Calculated properties

formula & system & theory & remark & result \\
\hline
wurtzite AlN co-doped with Ca (16.7% of cation sites) and Ta (8.33% of cation sites) & cell and ions relaxed to zero stress, one Al₃₆Ca₈Ta₄N₄₈ SQS cell, single ferroelectric domain & HSE06 hybrid DFT & the same calculation in r2SCAN+rVV10 missed its lab check & piezo coefficient d33 10.1 pm/V; piezo coefficient d31 -4.0 pm/V; piezo coefficient d15 -4.4 pm/V; effective piezoelectric coefficient d33,f of a clamped film along c 6.50 pm/V \\
wurtzite Al0.75Sc0.25N with Zn on 8.33% of the cation sites and Zr on 8.33% of the cation sites & stress-free, one quasi-random Al28Sc12Zr4Zn4N48 cell, single domain & DFT-LDA & the same calculation in r2SCAN+rVV10 missed its lab check & piezo coefficient d33 35.9 pm/V; piezo coefficient d31 -12.9 pm/V; piezo coefficient d15 -3.3 pm/V; effective piezoelectric coefficient d33,f of a clamped film along c 16.25 pm/V \\
wurtzite AlN with La on 16.7% of the cation sites, with the dopants confined to every second basal plane & stress-free, Al40La8N48 cell, single domain & r2SCAN meta-GGA & the same calculation in r2SCAN+rVV10 missed its lab check & piezo coefficient d33 4.8 pm/V; piezo coefficient d31 -2.3 pm/V; piezo coefficient d15 -8.4 pm/V; effective piezoelectric coefficient d33,f of a clamped film along c 3.34 pm/V \\
wurtzite AlN with Ca on 16.7% of the cation sites and Si on 16.7% of the cation sites & stress-free, one quasi-random Al32Ca8Si8N48 cell, single domain & DFT (PBEsol) & the same calculation in r2SCAN+rVV10 missed its lab check; functionals disagree widely & piezo coefficient d33 6.5 pm/V; effective piezoelectric coefficient d33,f of a clamped film along c 4.30 pm/V \\
polar orthorhombic (Pca21) HfO₂ with Sb on 18.8% of the cation sites and compensating vacancies on 4.69% of the O sites & stress-free, one Hf₂₆Sb₆O₆₁ SQS, monodomain, 1 = long axis, 3 = polarization direction with fluorite as the nonpolar reference & r2SCAN+rVV10 & not checked against measurements & piezo coefficient d33 -2.2 pm/V; piezo coefficient d31 -6.3 pm/V; piezo coefficient d32 -2.8 pm/V; piezo coefficient d15 -11.1 pm/V; piezo coefficient d24 4.6 pm/V; effective piezoelectric coefficient d33,f of a clamped film along c -4.50 pm/V \\
magnesium-doped wurtzite ZnO (41.7% of cation sites) & cell and ions relaxed to zero stress, one Zn₂₈Mg₂₀O₄₈ SQS cell, single ferroelectric domain & r2SCAN+rVV10 & this method missed its lab check & piezo coefficient d33 16.4 pm/V; piezo coefficient d31 -7.4 pm/V; piezo coefficient d15 -10.7 pm/V; effective piezoelectric coefficient d33,f of a clamped film along c 7.90 pm/V \\
Pca2₁ Hf₀.₅Zr₀.₅O₂ with Al on 6.25% and W on 3.12% of the cation sites & stress-free, one Zr₁₅Hf₁₄Al₂WO₆₄ SQS, monodomain, 1 = long axis, 3 = polarization direction with fluorite as the nonpolar reference & DFT (PBEsol) & not checked against measurements; uncertain, as one strain is very soft & piezo coefficient d33 -2.6 pm/V; piezo coefficient d31 -6.3 pm/V; piezo coefficient d32 -2.2 pm/V; piezo coefficient d15 -5.9 pm/V; piezo coefficient d24 9.9 pm/V \\
wurtzite AlN co-doped with Mg (16.7% of cation sites) and Ge (16.7% of cation sites) & cell and ions relaxed to zero stress, one Al₃₂Mg₈Ge₈N₄₈ SQS cell, single ferroelectric domain & r2SCAN+rVV10 & this method missed its lab check & piezo coefficient d33 5.2 pm/V; piezo coefficient d31 -2.2 pm/V; piezo coefficient d15 -3.1 pm/V; effective piezoelectric coefficient d33,f of a clamped film along c 3.89 pm/V \\
yttrium-doped wurtzite AlN (25% of cation sites) & cell and ions relaxed to zero stress, one Al₃₆Y₁₂N₄₈ SQS cell, single ferroelectric domain & HSE06 hybrid DFT & the same calculation in r2SCAN+rVV10 missed its lab check & piezo coefficient d33 12.4 pm/V; piezo coefficient d31 -5.3 pm/V; piezo coefficient d15 -4.5 pm/V; effective piezoelectric coefficient d33,f of a clamped film along c 7.49 pm/V \\
polar orthorhombic (Pca21) ZrO₂ with Cr on 18.8% of the cation sites and compensating vacancies on 4.69% of the O sites & stress-free, one Zr₂₆Cr₆O₆₁ SQS, monodomain, 1 = long axis, 3 = polarization direction with fluorite as the nonpolar reference & r2SCAN meta-GGA & not checked against measurements; the polar phase is strongly distorted & piezo coefficient d33 -6.4 pm/V; piezo coefficient d31 -0.6 pm/V; piezo coefficient d32 -2.1 pm/V; piezo coefficient d15 -1.0 pm/V; piezo coefficient d24 6.5 pm/V; effective piezoelectric coefficient d33,f of a clamped film along c -6.90 pm/V \\
polar orthorhombic (Pca21) HfO₂ with Er on 6.25% of the cation sites and compensating vacancies on 1.56% of the O sites & stress-free, one Hf₃₀Er₂O₆₃ SQS, monodomain, 1 = long axis, 3 = polarization direction with fluorite as the nonpolar reference & DFT (PBEsol) & not checked against measurements & piezo coefficient d33 -2.0 pm/V; piezo coefficient d31 -2.1 pm/V; piezo coefficient d32 -2.0 pm/V; piezo coefficient d15 -2.3 pm/V; piezo coefficient d24 7.6 pm/V; effective piezoelectric coefficient d33,f of a clamped film along c -3.32 pm/V \\
antimony-doped wurtzite GaN (8.33% of cation sites) & cell and ions relaxed to zero stress, one Ga₄₄Sb₄N₄₈ SQS cell, single ferroelectric domain & r2SCAN meta-GGA & the same calculation in r2SCAN+rVV10 missed its lab check & piezo coefficient d33 0.3 pm/V; piezo coefficient d31 0.0 pm/V; piezo coefficient d15 -2.8 pm/V; effective piezoelectric coefficient d33,f of a clamped film along c 0.29 pm/V \\
wurtzite-type Zn₀.₆₇Mg₀.₃₃O containing La at 12.5% of cation sites and charge-balancing cation vacancies at 6.25% of cation sites & cell and ions relaxed to zero stress, one Zn₂₃Mg₁₆La₆O₄₈ SQS cell, single ferroelectric domain & DFT (PBEsol) & the same calculation in r2SCAN+rVV10 missed its lab check & piezo coefficient d33 15.3 pm/V; piezo coefficient d31 -6.2 pm/V; piezo coefficient d15 -10.2 pm/V; effective piezoelectric coefficient d33,f of a clamped film along c 9.20 pm/V \\
HfO₂ in the polar orthorhombic Pca2_1 structure doped with Sn at 6.25% of cation sites and containing uncompensated O vacancies at 3.12% of O sites & stress-free, one Hf₃₀Sn₂O₆₂ SQS, monodomain, 1 = long axis, 3 = polarization direction with fluorite as the nonpolar reference & r2SCAN meta-GGA & not checked against measurements & piezo coefficient d33 -1.0 pm/V; piezo coefficient d31 -4.7 pm/V; piezo coefficient d32 -2.6 pm/V; piezo coefficient d15 -4.8 pm/V; piezo coefficient d24 6.2 pm/V; effective piezoelectric coefficient d33,f of a clamped film along c -3.06 pm/V \\
Y,Sc-codoped polar orthorhombic (Pca2_1) ZrO₂ with Y on 3.12% and Sc on 3.12% of the cation sites and compensating vacancies on 1.56% of the O sites & stress-free, one Zr₃₀YScO₆₃ SQS, monodomain, 1 = long axis, 3 = polarization direction with fluorite as the nonpolar reference & r2SCAN+rVV10 & not checked against measurements & piezo coefficient d33 -2.4 pm/V; piezo coefficient d31 -1.8 pm/V; piezo coefficient d32 -2.9 pm/V; piezo coefficient d15 -2.4 pm/V; piezo coefficient d24 8.9 pm/V; effective piezoelectric coefficient d33,f of a clamped film along c -3.90 pm/V \\
wurtzite ZnO with Li on 4.17% of the cation sites and Al on 4.17% of the cation sites & stress-free, one quasi-random Zn44Li2Al2O48 cell, single domain & r2SCAN+rVV10 & this method missed its lab check & piezo coefficient d33 12.5 pm/V; piezo coefficient d31 -6.2 pm/V; piezo coefficient d15 -13.7 pm/V; effective piezoelectric coefficient d33,f of a clamped film along c 6.11 pm/V \\
polar orthorhombic (Pca21) HfO2 with Ga on 12.5% of the cation sites and Nb on 12.5% of the cation sites & stress-free, one quasi-random Hf24Ga4Nb4O64 cell, single domain, axis 1 the long one and 3 along the polarization as counted from fluorite & r2SCAN meta-GGA & not checked against measurements; uncertain, as one strain is very soft; functionals disagree widely & piezo coefficient d33 -7.7 pm/V \\
yttrium-doped wurtzite Ga₀.₇₅Sc₀.₂₅N (12.5% of cation sites) & cell and ions relaxed to zero stress, one Ga₃₀Sc₁₂Y₆N₄₈ SQS cell, single ferroelectric domain & DFT (PBEsol) & the same calculation in r2SCAN+rVV10 missed its lab check & piezo coefficient d33 23.3 pm/V; piezo coefficient d31 -8.8 pm/V; piezo coefficient d15 -3.5 pm/V; effective piezoelectric coefficient d33,f of a clamped film along c 12.23 pm/V \\
wurtzite AlN co-doped with Sr (4.17% of cation sites) and Ti (4.17% of cation sites) & cell and ions relaxed to zero stress, one Al₄₄Sr₂Ti₂N₄₈ SQS cell, single ferroelectric domain & r2SCAN+rVV10 & this method missed its lab check & piezo coefficient d33 6.6 pm/V; piezo coefficient d31 -2.5 pm/V; piezo coefficient d15 -3.1 pm/V; effective piezoelectric coefficient d33,f of a clamped film along c 4.89 pm/V \\
wurtzite-type Al₀.₇₅Sc₀.₂₅N containing 4.17 at.% substitutional phosphorus on an anion basis & cell and ions relaxed to zero stress, one Al₃₆Sc₁₂P₂N₄₆ SQS cell, single ferroelectric domain & DFT-LDA & the same calculation in r2SCAN+rVV10 missed its lab check & piezo coefficient d33 14.6 pm/V; piezo coefficient d31 -5.5 pm/V; piezo coefficient d15 -2.9 pm/V; effective piezoelectric coefficient d33,f of a clamped film along c 9.07 pm/V \\
polar orthorhombic (Pca21) ZrO₂ with Yb on 12.5% of the cation sites and compensating vacancies on 3.12% of the O sites & stress-free, one Zr₂₈Yb₄O₆₂ SQS, monodomain, 1 = long axis, 3 = polarization direction with fluorite as the nonpolar reference & HSE06 hybrid DFT & not checked against measurements; the polar phase is strongly distorted; uncertain, as one strain is very soft; functionals disagree widely & piezo coefficient d33 0.4 pm/V \\
polar orthorhombic (Pca21) HfO2 with Al on 3.12% of the cation sites and Ta on 3.12% of the cation sites & stress-free, one quasi-random Hf30AlTaO64 cell, single domain, axis 1 the long one and 3 along the polarization as counted from fluorite & r2SCAN meta-GGA & not checked against measurements & piezo coefficient d33 -1.6 pm/V; piezo coefficient d31 -5.5 pm/V; piezo coefficient d32 -1.6 pm/V; piezo coefficient d15 -4.6 pm/V; piezo coefficient d24 7.0 pm/V; effective piezoelectric coefficient d33,f of a clamped film along c -3.43 pm/V \\
wurtzite AlN co-doped with 25% Mg and 25% Zr on the cation sublattice, with the dopants forming complete columns along the c axis & Al₂₄Mg₁₂Zr₁₂N₄₈ periodic cell, no epitaxial constraint, relaxed lattice, free of domain walls & DFT (PBEsol) & the same calculation in r2SCAN+rVV10 missed its lab check & piezo coefficient d33 30.2 pm/V; piezo coefficient d31 -10.7 pm/V; piezo coefficient d15 -2.4 pm/V; effective piezoelectric coefficient d33,f of a clamped film along c 16.46 pm/V \\
Pca2₁ ZrO₂ with Y on 6.25% and Ta on 6.25% of the cation sites & stress-free, one Zr₂₈Y₂Ta₂O₆₄ SQS, monodomain, 1 = long axis, 3 = polarization direction with fluorite as the nonpolar reference & r2SCAN meta-GGA & not checked against measurements & piezo coefficient d33 -2.0 pm/V; piezo coefficient d31 -4.4 pm/V; piezo coefficient d32 -2.8 pm/V; piezo coefficient d15 -3.8 pm/V; piezo coefficient d24 9.1 pm/V; effective piezoelectric coefficient d33,f of a clamped film along c -4.13 pm/V \\
aluminum-doped wurtzite Ga₀.₇₅Sc₀.₂₅N (16.7% of cation sites) & cell and ions relaxed to zero stress, one Ga₂₈Sc₁₂Al₈N₄₈ SQS cell, single ferroelectric domain & r2SCAN+rVV10 & this method missed its lab check & piezo coefficient d33 9.9 pm/V; piezo coefficient d31 -3.9 pm/V; piezo coefficient d15 -3.2 pm/V; effective piezoelectric coefficient d33,f of a clamped film along c 6.30 pm/V \\
wurtzite GaN with Sc on 25% of the cation sites & stress-free, one quasi-random Ga36Sc12N48 cell, single domain & r2SCAN meta-GGA & the same calculation in r2SCAN+rVV10 missed its lab check & piezo coefficient d33 8.2 pm/V; piezo coefficient d31 -3.3 pm/V; piezo coefficient d15 -3.0 pm/V; effective piezoelectric coefficient d33,f of a clamped film along c 5.30 pm/V \\
wurtzite AlN co-doped with Be (12.5% of cation sites) and Ge (12.5% of cation sites) & cell and ions relaxed to zero stress, one Al₃₆Be₆Ge₆N₄₈ SQS cell, single ferroelectric domain & HSE06 hybrid DFT & the same calculation in r2SCAN+rVV10 missed its lab check & piezo coefficient d33 4.5 pm/V; piezo coefficient d31 -1.8 pm/V; piezo coefficient d15 -2.3 pm/V; effective piezoelectric coefficient d33,f of a clamped film along c 3.44 pm/V \\
wurtzite AlN co-doped with B (8.33% of cation sites) and Gd (8.33% of cation sites) & cell and ions relaxed to zero stress, one Al₄₀B₄Gd₄N₄₈ SQS cell, single ferroelectric domain & r2SCAN+rVV10 & this method missed its lab check & piezo coefficient d33 7.3 pm/V; piezo coefficient d31 -2.9 pm/V; piezo coefficient d15 -3.3 pm/V; effective piezoelectric coefficient d33,f of a clamped film along c 5.18 pm/V \\
lanthanum-doped wurtzite Al₀.₇₅Sc₀.₂₅N (16.7% of cation sites) & cell and ions relaxed to zero stress, one Al₂₈Sc₁₂La₈N₄₈ SQS cell, single ferroelectric domain & DFT-LDA & the same calculation in r2SCAN+rVV10 missed its lab check & piezo coefficient d33 23.4 pm/V; piezo coefficient d31 -10.2 pm/V; piezo coefficient d15 -9.8 pm/V; effective piezoelectric coefficient d33,f of a clamped film along c 11.20 pm/V \\
wurtzite AlN co-doped with Li (8.33% of cation sites) and Ti (16.7% of cation sites) & cell and ions relaxed to zero stress, one Al₃₆Ti₈Li₄N₄₈ SQS cell, single ferroelectric domain & DFT-LDA & the same calculation in r2SCAN+rVV10 missed its lab check & piezo coefficient d33 15.2 pm/V; piezo coefficient d31 -5.3 pm/V; piezo coefficient d15 -2.6 pm/V; effective piezoelectric coefficient d33,f of a clamped film along c 9.70 pm/V \\
wurtzite GaN with Ge on 6.25% of the cation sites and compensating vacancies on 2.08% of the cation sites & stress-free, one quasi-random Ga44Ge3N48 cell, single domain & DFT (PBEsol) & the same calculation in r2SCAN+rVV10 missed its lab check & piezo coefficient d33 2.8 pm/V; piezo coefficient d31 -1.5 pm/V; piezo coefficient d15 -3.4 pm/V; effective piezoelectric coefficient d33,f of a clamped film along c 2.11 pm/V \\
polar orthorhombic (Pca21) Hf₀.₇₅Zr₀.₂₅O₂ with Al on 12.5% of the cation sites and compensating vacancies on 3.12% of the O sites & stress-free, one Hf₂₁Zr₇Al₄O₆₂ SQS, monodomain, 1 = long axis, 3 = polarization direction with fluorite as the nonpolar reference & DFT-LDA & not checked against measurements; uncertain, as one strain is very soft & piezo coefficient d33 -5.3 pm/V; piezo coefficient d31 -4.0 pm/V; piezo coefficient d32 -2.0 pm/V; piezo coefficient d15 -2.3 pm/V; piezo coefficient d24 7.8 pm/V \\